crystal  space group  method  remark  formation energy referenced to the R3m phases of InB4P3Sb2 and AlB4P3Sb2 [meV atom⁻¹]
InAlB8P6Sb4  #6  vdW-DF3-opt2  doubtful: it includes the strain energy of another functional's geometry  -2.186